First-principles data

Zr₄Au₂In₅ (P2/m, no. 10) by r2SCAN meta-GGA => unscreened Drude ħω_p 3.26 eV, minimum Drude plasma frequency over polarization directions 2.09 eV, lowest plasmon energy 13.49 eV, solar absorptance at zero transmittance 44 %, VLT (10 nm film) 22 %, spectral width of the hyperbolic regime 0.00 eV
MnFe₂PtN (P4/mmm, no. 123) by r2SCAN meta-GGA => local magnetic moment on Mn 3.19 μB, local magnetic moment on Fe 2.74 μB, local magnetic moment on Pt 0.42 μB
Nb₄NiBi₂ (I4/mcm, no. 140) by r2SCAN meta-GGA => calculated band-gap energy 0.0 eV
MgCdTe₂ (P3m1, no. 156) by r2SCAN meta-GGA => band gap Eg neglecting spin-orbit coupling (r2SCAN) 1.56 eV
Eu₂VO₄(CO₃) (P1̄, no. 2) by r2SCAN meta-GGA => Eu 5d electron count per atom (filled states) 0.9, DOS-weighted average of E − EF over occupied Eu 5d states -5.13 eV, Eu 4f electron count per atom (filled states) 6.6, DOS-weighted average of E − EF over occupied Eu 4f states -0.71 eV, V 3d electron count per atom (filled states) 3.0, DOS-weighted average of E − EF over occupied V 3d states -5.64 eV
SrPt₅Ge₂ (Immm, no. 71) by r2SCAN meta-GGA (remark: metallic, and in good metals electrons carry most of the heat) => Pugh's ductility index (B/G) 2.53, speed of sound (longitudinal) 4.14 km/s, vt 2.11 km/s, mean sound speed 2.36 km/s, T_Debye 270 K, theoretical minimum κL 0.68 W/(m K)
CrSbF₁₀ (P2₁/c, no. 14) by r²SCAN+U+rVV10 => elastic modulus c11 28.1 GPa, elastic modulus c12 6.7 GPa, elastic modulus c13 12.4 GPa, elastic modulus c22 31.4 GPa, elastic modulus c23 14.1 GPa, elastic modulus c33 32.2 GPa
AcFe₂Cl₈ (P1̄, no. 2) by r²SCAN+U+rVV10 => hole effective mass along [11̄0] 4.1 mₑ